Simulation summary

| Compound | Symmetry | Functional | Remark | Net magnetic moment [μB per atom] |
|---|---|---|---|---|
| Rb<sub>2</sub>CuSb | Cmcm | r2SCAN | - | 0.0 |
| Pt<sub>4</sub>Sn<sub>3</sub>Bi<sub>2</sub> | P6<sub>3</sub>/mmc | r2SCAN | - | 0.0 |
| GdFeC<sub>2</sub> | Amm2 | r2SCAN+rVV10 | - | 0.0 |
| Lu<sub>2</sub>Ni<sub>7</sub> | R-3m | PBE | - | 0.2 |
| SrSO<sub>4</sub>·2H<sub>2</sub>O | C2/c | r2SCAN+rVV10 | - | 0.0 |
| BaLa2O4 | Cmcm | r2SCAN | - | 0.0 |
| Sm<sub>2</sub>MnVO<sub>6</sub> | P2<sub>1</sub>/c | r2SCAN+U | 4f moments left out | 0.0 |
| LaTiOsO<sub>6</sub> | C2/m | r2SCAN | - | 0.0 |
| ThTc<sub>2</sub>Ru<sub>2</sub>B<sub>4</sub> | P-4 | r2SCAN | - | 0.0 |
| MgBe<sub>2</sub>H<sub>6</sub> | C2/m | HSE06 | - | 0.0 |
| Li<sub>4</sub>MgS<sub>3</sub> | P-43m | r2SCAN+rVV10 | - | 0.0 |
| monoclinic Ta2OsIrSi2 | P21/m, no. 11 | PBE | - | 0.0 |
| La<sub>2</sub>MnTcO<sub>6</sub> | R-3 | r2SCAN+U | - | 0.2 |
| KNaZn<sub>2</sub>P<sub>2</sub> | P-3m1 | r2SCAN | - | 0.0 |
| LiYS<sub>2</sub> | P4/mmm | HSE06 | - | 0.0 |
| Na<sub>2</sub>AgH<sub>3</sub> | Cmc2<sub>1</sub> | r2SCAN | - | 0.0 |
| GdCoIn<sub>5</sub> | P4/mmm | r2SCAN | - | 0.0 |
| K<sub>2</sub>W<sub>3</sub>Mo<sub>3</sub>Te<sub>6</sub> | Pm | r2SCAN+rVV10 | - | 0.0 |
| NaMn<sub>2</sub>SbTe | P4mm | r2SCAN | - | 0.0 |
| Rb3Sc3Sn2Se10 | C2/m | r2SCAN+rVV10 | - | 0.0 |
| BaPuO<sub>3</sub> | Pm-3m | r2SCAN | - | 0.0 |
| LuSF | P6<sub>3</sub>mc | PBE | - | 0.0 |
| YNiAl<sub>2</sub>Si | I4/mmm | PBE | - | 0.0 |
| Ni<sub>3</sub>PbBiS<sub>2</sub> | R-3m | r2SCAN | - | 0.0 |
| Ca2Mn2SbAs3 | Pmn21 | r2SCAN+rVV10 | - | 0.0 |
| KMo(CO3)2 | R-3 | r2SCAN | - | 0.0 |
| MnBr<sub>2</sub> | P-1 | r2SCAN+rVV10 | - | 0.0 |
| Cs<sub>4</sub>MgBi<sub>2</sub> | R-3m | r2SCAN | - | 0.0 |
| TmPd2In | Fm-3m | r2SCAN | 4f moments left out | 0.0 |
| α-Al<sub>4</sub>SiC<sub>4</sub> | - | PBE | - | 0.0 |
| Cs<sub>2</sub>Hg<sub>3</sub>Sn<sub>2</sub> | I2<sub>1</sub>3 | PBE | - | 0.0 |
| La<sub>3</sub>Au<sub>3</sub>Bi<sub>4</sub> | I-43d | r2SCAN | - | 0.0 |